Calculated properties

Task: estimate the r2SCAN+rVV10 result for trigonal Cl6 K1 Na1 Ta1 [P-31c].
Answer: ΔE_f -1.86 eV per atom

Q: What does r2SCAN give for trigonal Mo3 Nb4 W2 [P-3m1]?
A: The ΔE_f is -0.09 eV per atom.

Q: What does r2SCAN give for Fe3Mo5N8 [C2/m]?
A: The ΔE_f is -0.43 eV per atom.

Q: What does r2SCAN+rVV10 give for monoclinic Pd3 Ta3 Te14 [P21/m]?
A: The ΔE_f is -0.37 eV per atom.